DFT results

FePd5 in Cmmm by r2SCAN meta-GGA => incompressibility 185 GPa
DyFeAl4 in P21/m by r2SCAN meta-GGA => incompressibility 92 GPa
tetragonal tungsten bronze Ba3Nb5O15 by r2SCAN meta-GGA => incompressibility 171 GPa
Fe5Ni7 in P4/mmm by r2SCAN meta-GGA => incompressibility 201 GPa
As2 O10 Zn5 in #2 by r2SCAN+U+rVV10 => incompressibility 129 GPa
Sc4SbS3 in Cmmm by r2SCAN meta-GGA => incompressibility 94 GPa
HgSO4·H2O in Pna21 by r2SCAN+rVV10 => incompressibility 56 GPa
O4 Rh1 Sr2 in #139 by r2SCAN meta-GGA => incompressibility 141 GPa